DFT results

We ran HSEsol on a CuPtSb(110) slab (F-43m) (film 12.9 angstroms in thickness) (remark: doubtful: it includes the strain energy of another functional's geometry) and found that its surface formation energy is 1.0 J/m².